DFT results

| Compound | Space group | System | Functional | Remark | Result |
|---|---|---|---|---|---|
| monoclinic Pt4Ni2GeSi2 | Pm, monoclinic | In substitutional on Si (site 2 of 2), 1 in 8 | r²SCAN+rVV10 | - | substitution energy E_sub 1.85 eV |
| RuPt3 | - | (110)-cut slab, about 10 Å thick ({100} on the underlying cubic axes) | r2SCAN meta-GGA | - | density of states N(E) averaged over approximately EF ± 0.2 eV 1.203 states/eV per atom |
| tetragonal Ni2AuCuN | P4/mmm, tetragonal | - | DFT-LDA | - | density of states N(E) averaged over approximately EF ± 0.4 eV 0.609 states/eV per atom |
| tetragonal Ti4GeSi | P4/mcc, tetragonal | (1 0 1)-oriented surface, 7.7 Å film | r2SCAN meta-GGA | - | surface formation energy 2.11 J/m2 |
| half-Heusler MgPtSn | - | neutral Mg vacancy, 24-atom cell, from the pure elements | r2SCAN meta-GGA | - | defect formation enthalpy ΔHf 2.39 eV |
| TaAlN2 | P3m1 | (11-20) surface, 4.7 Å film | r2SCAN meta-GGA | - | ionization potential (IP) 3.27 eV |
| infinite-layer SrCuO2 | - | Ag substitutional on Cu, 1 in 8 | HSE06 hybrid DFT | doubtful: it includes the strain energy of another functional's geometry | substitution energy E_sub 1.12 eV |
| NdScGe | I4/mmm | (001) surface, 7.9 Å film | PBEsol+SOC | - | work function φ 2.26 eV |
| rhombohedral Ta3W | R-3m, rhombohedral | (0001)-oriented surface, 5.6 Å film | r²SCAN+SOC | - | work function φ 3.77 eV |
| InAl8 | I4/mmm | neutral Al vacancy (next to 11 Al and 1 In), 27-atom cell | DFT (PBEsol) | doubtful | density of states N(E) averaged over approximately EF ± 0.4 eV 0.393 states/eV per atom |
| monoclinic Hf4Zr3C7 | Cm, monoclinic | N substitutional on C (site 4 of 7), 1 in 21 | r2SCAN meta-GGA | - | lattice parameter a 5.714 Å; b 3.300 Å; c-axis lattice parameter 18.95 Å; mean distance between the dopant and its 6 nearest neighbours 2.341 Å; lattice volume change on a per-atom basis -0.330 % |
| CrP | - | (100)-cut slab, about 9 Å thick | DFT (PBEsol) | - | work function φ 4.57 eV |
| monoclinic Bi4Sb2Se9 | C2/m, monoclinic | - | N12 | - | average electron effective mass 0.15 m₀ |
| tetragonal AgSn2 | I4/mmm, tetragonal | - | DFT (PBEsol) | - | density of states N(E) averaged over approximately EF ± 0.4 eV 0.391 states/eV per atom |
| Hg2SiS4 | I-42m | - | HSE06 hybrid DFT | - | heat of formation -0.44 eV atom⁻¹ |
| cubic LaYRuCu | F-43m, cubic | (1 1 0)-oriented surface, 9.8 Å film | HSEsol+SOC | - | work function φ 2.93 eV |
| EuMo6Se8 | R-3 | neutral Se vacancy (3-fold site), 30-atom cell | HSE03 | - | total magnetic moment per cell 14.14 Bohr magnetons; maximum local spin moment 6.939 Bohr magnetons |
| YScO4 | Cm | Ti substituting for Y, 12.5% Ti | DFT (PBEsol) | - | total magnetic moment per cell 1 Bohr magnetons; maximum local spin moment 0.207 Bohr magnetons |
| NbRuAu | Cmcm | (100) surface, 4.6 Å film | vdW-DF | - | work function φ 4.08 eV |
| tetragonal Ta3Pd2 | I4/mmm, tetragonal | Au substitutional on Pd, 25% Au | r2SCAN meta-GGA | - | lattice parameter a 3.307 Å; c-axis lattice parameter 15.46 Å; mean distance between the dopant and its 14 nearest neighbours 2.976 Å; lattice volume change on a per-atom basis 1.328 % |
| orthorhombic TiTaAl4 | Cmcm, orthorhombic | - | r²SCAN+SOC | - | density of states N(E) averaged over approximately EF ± 0.4 eV 0.413 states/eV per atom |
| YRu2GeC | Cmcm | La substituting for Y, 25% La | r2SCAN meta-GGA | - | lattice parameter a 3.912 Å; b 11.11 Å; c-axis lattice parameter 7.277 Å; mean distance between the dopant and its 4 nearest neighbours 2.797 Å; lattice volume change on a per-atom basis 1.696 % |
| orthorhombic Yb5Ag3 | Fmmm, orthorhombic | neutral Yb vacancy (site 3 of 3), 32-atom cell | HSE06 hybrid DFT | - | density of states N(E) averaged over approximately EF ± 0.4 eV 0.517 states/eV per atom |
| orthorhombic TaMoS3Se | Pmc21, orthorhombic | 2D sheet, 1 layer | r2SCAN meta-GGA | doubtful | work function φ 6.07 eV |